With HSE06 ΔSCF on r²SCAN+rVV10 geometries, we obtain for a C atom (in C9H17N2Zr; bonded to H, 2 C and Zr; one of 5 alike) of the adsorbed product of the step Ge-H* + ZrCp(NMe2)3 → Ge-Zr(C5H5)(NMe2)2* + HNMe2 on Ge(100)-(2×1) with the dangling bond of every dimer atom saturated by one H (coverage = 0.78/nm2) (remark: its lab check passed, but had no case like this; the product may have lower forms) a C 1s core-level binding energy (CLBE, from the surface's pre-adsorption vacuum level, aligned to one measured peak) of 289.74 eV.